First-principles data

Q: What does r2SCAN with HSE06 band edges give for a Mg vacancy in monoclinic MgZn2As2O8 (P21/c) (remark: further charges may be stable)?
A: The 300 K emission peak width (FWHM) for capture of a CBM electron by the -1 charge state is 0.73 eV.

Q: What does r2SCAN+rVV10 with HSE06 band edges give for Cl on S's site in BaS3 (P-421m) (site 4e at 0.18 0.68 0.48)?
A: The 300 K emission peak width (FWHM) for capture of a CBM electron by the 0 charge state is 0.39 eV.

Task: estimate the r2SCAN with HSE06 band edges result for substitutional N on the S site in tetragonal ordered Ge0.5Si0.5S2 (I-4).
Answer: 300 K emission peak width (FWHM) for capture of a CBM electron by the 0 charge state 0.50 eV

Q: What does r2SCAN+rVV10 with HSE06 band edges give for substitutional Mg on the Na site in monoclinic DyNa3Cl6 (P21/c) (site at 0 0 0, multiplicity 2, Wyckoff letter a) (remark: further charges may be stable)?
A: The emission linewidth at 300 K for hole capture by the 0 charge state is 0.54 eV.

Q: What does r2SCAN with HSE06 band edges give for substitutional Li on the Mg site in kieserite (MgSO4·H2O) (remark: further charges may be stable)?
A: The 300 K emission peak width (FWHM) for capture of a CBM electron by the 0 charge state is 0.91 eV.

Q: What does r2SCAN with HSE06 band edges give for interstitial Ge in TiGeO4 (P21/c) (remark: further charges may be stable)?
A: The emission linewidth at 300 K for hole capture by the +3 charge state is 0.61 eV.

Q: What does r2SCAN+rVV10 with HSE06 band edges give for Hg on the Se site in orthorhombic HgBaSe2 (Pmc21) (site at 0 0.23 0.62, multiplicity 2, Wyckoff letter a)?
A: The emission linewidth at 300 K for hole capture by the 0 charge state is 0.30 eV.

Task: estimate the r2SCAN with HSE06 band edges result for Ca on the Ge site in tetragonal CaGeO3 (I41/a) (Wyckoff position 4b at (0, 0.25, 0.62)) (remark: further charges may be stable).
Answer: 300 K emission peak width (FWHM) for capture of a CBM electron by the -1 charge state 0.75 eV